First-principles data

## vacancy-compensated Na-doped ZrO2 (monoclinic, P21/c) with 6.25% Na on cation sites and 4.69% vacancies on O sites, fully relaxed, single Zr30Na2O61 SQS
r2SCAN+rVV10 results
mean atomic charge of Na from Bader analysis: 0.87 e
mean atomic charge of Zr from Bader analysis: 2.67 e
mean atomic charge of O from Bader analysis: -1.34 e